Calculated properties

## gaseous Cu(nacnac)(NCMe), name: (acetonitrile)(N,N'-dimethyl-2,4-pentanediiminato)copper
ωB97M-V//ωB97X-D3(BJ) results
remark: the ion is at best metastable
N 2p contribution to the orbital occupied by the extra electron at the optimized anion geometry: 49 %
C 2p contribution to the orbital occupied by the extra electron at the optimized anion geometry: 18 %
Cu 4s contribution to the orbital occupied by the extra electron at the optimized anion geometry: 10 %
C 2s contribution to the orbital occupied by the extra electron at the optimized anion geometry: 8 %
Cu 3d contribution to the orbital occupied by the extra electron at the optimized anion geometry: 6 %
residual weight of the relaxed anion's extra-electron orbital after projecting out the occupied free-atom shells: 5 %